Calculated properties

| Crystal | Case | Functional | Remark | Result |
|---|---|---|---|---|
| amorphous oxide with a metal composition of In:Ga:Zn = 10:1:1 | In atom (bonded to 5 O; to 6 O without the defect; 2.51 Å from the defect) at an O vacancy (charge +2; the missing O was bonded to 4 In; nearest metals In at 2.2 Å, In at 2.5 Å, In at 2.6 Å, In at 2.6 Å and In at 3.7 Å) | HSE06 on r2SCAN geometries | such values missed their lab check, which had only other elements; a learned potential made the glass | ¹¹⁵In nuclear quadrupole coupling constant (C_Q) 188 MHz |
| amorphous In-Ga-Zn oxide (In:Ga:Zn = 3:1:2) | In atom (bonded to 5 O; 3.78 Å from the defect) at an O vacancy holding two H (charge 0; as two H on metals; the missing O was bonded to 2 In and 1 Ga; nearest metals In at 1.8 Å, Ga at 2.1 Å, In at 2.4 Å, Ga at 3.1 Å and Zn at 3.4 Å) | HSE06 on r2SCAN geometries | such values missed their lab check, which had only other elements; a learned potential made the glass; includes a lasting rearrangement of the glass | ¹¹⁵In nuclear quadrupole coupling constant (C_Q) -408 MHz |
| amorphous oxide with a metal composition of In:Ga:Zn = 4:2:3 | In atom (bonded to 6 O at 2.13 to 2.28 Å), melt-quench model no. 4, without defects | r2SCAN with semicore states | such values missed their lab check, which had only other elements; a learned potential made the glass | ¹¹⁵In nuclear quadrupole coupling constant (C_Q) -146 MHz |
| amorphous In-Ga-Zn oxide (In:Ga:Zn = 2:1:2) | In atom (bonded to 6 O at 2.05 to 2.31 Å), defect-free, quenched sample 1 | r2SCAN meta-GGA | such values missed their lab check, which had only other elements; a learned potential made the glass | ¹¹⁵In nuclear quadrupole coupling constant (C_Q) 176 MHz; electric-field-gradient (EFG) asymmetry η 0.63 |
| amorphous oxide with a metal composition of In:Ga:Zn = 2:2:1 | In atom (bonded to 6 O; 2.95 Å from the defect) at interstitial H (charge -1; as a hydroxyl; nearest metals Zn at 2.5 Å, In at 2.7 Å, Zn at 2.7 Å, In at 3.0 Å and Ga at 3.1 Å) | r2SCAN meta-GGA | such values missed their lab check, which had only other elements; a learned potential made the glass; metals trap two of the electrons, and in HSE06 such forms are almost never as stable as charge +1 | ¹¹⁵In nuclear quadrupole coupling constant (C_Q) -228 MHz; electric-field-gradient (EFG) asymmetry η 0.09 |
| amorphous oxide with a metal composition of In:Ga:Zn = 1:1:4 | In atom (bonded to 6 O; 3.87 Å from the defect) at an O vacancy (charge 0; the missing O was bonded to 1 In and 3 Zn; nearest metals Zn at 1.5 Å, Zn at 1.7 Å, In at 1.9 Å, Zn at 2.5 Å and Zn at 3.6 Å) | r2SCAN meta-GGA | such values missed their lab check, which had only other elements; a learned potential made the glass | ¹¹⁵In nuclear quadrupole coupling constant (C_Q) 103 MHz; electric-field-gradient (EFG) asymmetry η 0.59 |
| amorphous InGaZnO₄ | In atom (neighbours O at 2.11, 2.17, 2.20, 2.32 and 2.40 Å; H at 1.82 Å; nearest metal Ga at 3.04 Å; 1.82 Å from the defect) at an O vacancy holding one H (charge -1; as H on metal; the missing O was bonded to 2 In and 1 Ga; nearest metals In at 1.9 Å, In at 2.5 Å, Ga at 3.1 Å, Ga at 3.7 Å and Ga at 3.8 Å) | r2SCAN meta-GGA | such values missed their lab check, which had only other elements; a learned potential made the glass; it may ionize in a larger cell; metals trap two of the electrons, and in HSE06 such forms are almost never as stable as charge +1 | ¹¹⁵In nuclear quadrupole coupling constant (C_Q) 358 MHz; electric-field-gradient (EFG) asymmetry η 0.61 |
| indium zinc oxide (amorphous, 2 In per 1 Zn) | In atom (bonded to 6 O; 3.46 Å from the defect) at an O vacancy holding one H (charge +1; as H on metal; the missing O was bonded to 3 In; nearest metals In at 1.8 Å, In at 2.1 Å, In at 3.5 Å, In at 3.6 Å and In at 3.6 Å) | HSE06 on r2SCAN geometries | such values missed their lab check, which had only other elements; a learned potential made the glass; includes a lasting rearrangement of the glass | ¹¹⁵In nuclear quadrupole coupling constant (C_Q) -267 MHz |
| amorphous oxide with a metal composition of In:Ga:Zn = 5:1:3 | In atom (bonded to 5 O at 1.99 to 2.46 Å), melt-quench model no. 4, without defects | r2SCAN with semicore states | such values missed their lab check, which had only other elements; a learned potential made the glass | ¹¹⁵In nuclear quadrupole coupling constant (C_Q) -418 MHz |
| indium gallium oxide (amorphous, 3 In per 1 Ga) | In atom (bonded to 5 O at 2.07 to 2.24 Å), melt-quench model no. 2, without defects | r2SCAN with semicore states | such values missed their lab check, which had only other elements; a learned potential made the glass | ¹¹⁵In nuclear quadrupole coupling constant (C_Q) 225 MHz |
| amorphous oxide with a metal composition of In:Ga:Zn = 2:1:3 | In atom (neighbours O at 2.13, 2.13, 2.20, 2.20 and 2.58 Å; H at 1.88 Å; nearest metal In at 3.16 Å; 1.88 Å from the defect) at an O vacancy holding two H (charge 0; as two H on metals; the missing O was bonded to 1 In and 2 Zn; nearest metals Zn at 2.2 Å, In at 2.2 Å, Zn at 2.4 Å, In at 2.9 Å and Zn at 3.2 Å) | LAK on r2SCAN geometries | such values missed their lab check, which had only other elements; a learned potential made the glass | ¹¹⁵In nuclear quadrupole coupling constant (C_Q) 219 MHz; electric-field-gradient (EFG) asymmetry η 0.55 |
| amorphous In-Zn oxide (In:Zn = 5:1) | In atom (bonded to 5 O; 2.78 Å from the defect) at interstitial H (charge -1; as a hydroxyl; nearest metals In at 2.6 Å, In at 2.7 Å, In at 2.8 Å, In at 2.9 Å and In at 2.9 Å) | r2SCAN meta-GGA | such values missed their lab check, which had only other elements; a learned potential made the glass; it may ionize in a larger cell; metals trap two of the electrons, and in HSE06 such forms are almost never as stable as charge +1; includes a lasting rearrangement of the glass | ¹¹⁵In nuclear quadrupole coupling constant (C_Q) -175 MHz; electric-field-gradient (EFG) asymmetry η 0.08 |
| indium gallium oxide (amorphous, 1 In per 5 Ga) | In atom (bonded to 5 O; 3.74 Å from the defect) at interstitial H (charge -1; as H on metal; nearest metals Ga at 1.6 Å, In at 2.5 Å, Ga at 3.0 Å, Ga at 3.2 Å and Ga at 3.5 Å) | LAK on r2SCAN geometries | such values missed their lab check, which had only other elements; a learned potential made the glass; usually not the lowest form at this charge | ¹¹⁵In nuclear quadrupole coupling constant (C_Q) 352 MHz |
| indium zinc oxide (amorphous, 1 In per 3 Zn) | In atom (bonded to 5 O at 2.07 to 2.39 Å), melt-quench model no. 2, without defects | HSE06 on r2SCAN geometries | such values missed their lab check, which had only other elements; a learned potential made the glass | ¹¹⁵In nuclear quadrupole coupling constant (C_Q) 320 MHz |
| amorphous oxide with a metal composition of In:Ga:Zn = 4:1:1 | In atom (with a share of the trapped electrons; neighbours O at 2.07, 2.21, 2.24 and 2.33 Å; nearest metal In at 2.84 Å; 2.47 Å from the defect) at interstitial H (charge -1; as a hydroxyl; nearest metals In at 2.4 Å, In at 2.5 Å, In at 2.8 Å, In at 2.9 Å and In at 2.9 Å) | LAK on r2SCAN geometries | such values missed their lab check, which had only other elements; a learned potential made the glass; it may ionize in a larger cell; metals trap two of the electrons, and in HSE06 such forms are almost never as stable as charge +1; includes a lasting rearrangement of the glass | ¹¹⁵In nuclear quadrupole coupling constant (C_Q) -149 MHz; electric-field-gradient (EFG) asymmetry η 0.78 |
| amorphous oxide with a metal composition of In:Ga:Zn = 3:1:1 | In atom (bonded to 5 O; to 6 O without the defect; 2.66 Å from the defect) (the higher in coupling of 2 such) at an O vacancy (charge +2; the missing O was bonded to 4 In; nearest metals In at 2.4 Å, Ga at 2.4 Å, In at 2.6 Å, In at 2.7 Å and In at 2.7 Å) | LAK on r2SCAN geometries | such values missed their lab check, which had only other elements; a learned potential made the glass; the structure isn't a minimum in HSE06; the sign means little, as η is near 1 | ¹¹⁵In nuclear quadrupole coupling constant (C_Q) 302 MHz |